Simulation summary

Mg2Cd in No. 63, +1.6% [010] uniaxial strain by PBE -> d_max from Mg to its first coordination shell 3.247 Å, avg. transverse strain ε_T -0.371 %
MgCo2O4 in No. 59, -2.4% isotropic strain within the (100) plane by r2SCAN -> d_max from Mg to its first coordination shell 2.148 Å, lattice strain Δd/d_0 of the (100) planes 1.267 %
MgMnZnN3 in No. 9, -1.2% isotropic strain within the (100) plane by PBE -> d_max from Mg to its first coordination shell 2.108 Å, lattice strain Δd/d_0 of the (100) planes 1.047 %
wadsleyite (Mg2SiO4) in No. 74, +1% [001] uniaxial strain by PBEsol -> d_max from Mg to its first coordination shell 2.145 Å, avg. transverse strain ε_T -0.229 %
SrMg2CO in No. 156, -2.4% isotropic strain within the (10-10) plane by PBEsol (remark: doubtful) -> d_max from Mg to its first coordination shell 2.268 Å
MgCd2Zn2Te5 in Imm2, -1% biaxial strain in the (001) plane by PBEsol -> d_max from Mg to its first coordination shell 2.773 Å, lattice strain Δd/d_0 of the (001) planes 1.230 %
Mg2Cu in Fddd, +2% uniaxial strain along [010] by r2SCAN -> d_max from Mg to its first coordination shell 3.426 Å, avg. transverse strain ε_T -0.406 %
MgHgF4 in No. 65, +1.6% isotropic strain within the (100) plane by PBE -> d_max from Mg to its first coordination shell 2.092 Å, lattice strain Δd/d_0 of the (100) planes -0.909 %